DFT results

HISS gives a phosphorus dopant on a silicon site in sinoite (disilicon dinitride oxide) (net spin moment: 1 μB for charge -2, 0 μB for charge -3, metastable defect configuration for charge -2) (remark: it has rearranged away from the named sites; one charge is never the lowest (negative U); this method missed its lab check) an ε(2-/3-) − E<sub>v</sub> of 6.29 eV and an E<sub>c</sub> − ε(2-/3-) of 1.14 eV.

one-shot HSE06 on r2SCAN+rVV10 orbitals and geometries gives an unsupported 6-cation-layer (111) slab cleaved from ferroelectric o-ZrO<sub>2</sub> (Pca21) (polarization along c, 1 OH⁻ added on the face P points toward and 1 H⁺ on the face it points away from, 2 Al replacing Zr with 1 O vacancy per 46 Å² cell, dopants in the first cation layer of the face P points away from) (remark: not checked against measurements; includes a lasting rearrangement of the host; sensitive to the arrangement of H; the k-mesh can miss a band edge) an ionisation potential at the positive polar surface of 7.29 eV, an IP on the negative side of the polarization of 7.75 eV, an EA of the positively polarized surface of 2.13 eV, an E<sub>ea</sub> (negatively polarised face) of 2.58 eV and a calculated VBM–CBM gap (counting any surface states) of 5.16 eV.

r2SCAN ΔSCF gives an aluminum–tantalum defect pair (Al<sub>Zr</sub>–Ta<sub>Zr</sub>) in monoclinic zirconium oxide (charge 0, atom: O with 1 Al at 2.02 Å, 1 Ta at 2.05 Å and 1 Zr at 2.15 Å, 2.0 Å from the defect) (remark: such values missed their lab check) an O 1s core-level shift relative to the same site in the perfect crystal of 0.07 eV, an O 1s BE shift referenced to the mean over O sites in the pristine host of -0.15 eV, an initial-state term of ΔE<sub>B</sub>(O 1s) (defective minus perfect crystal, same site) of 0.08 eV and a final-state contribution to the O 1s core-level shift relative to the same site in the perfect crystal of -0.01 eV.

hybrid DFT (HSE06) gives C on N's site next to C on N's site in h-BN [P63/mmc] (at the measured lattice, charge -1, spin 1/2, about C2v symmetry, nucleus: B with 1 N at 1.47 Å and 2 C at 1.48 Å, 1.48 Å from the atom with the most spin) (remark: in a test radical the isotropic part was over 25% off the all-electron value) a boron-11 hyperfine tensor eigenvalue closest to zero of -17.0 MHz, a middle ¹¹B hyperfine tensor eigenvalue (ordered by magnitude) of -20.4 MHz, a largest-magnitude principal value of A(¹¹B) of -29.6 MHz and a core contribution to A<sub>iso</sub>(¹¹B) of 5.76 MHz.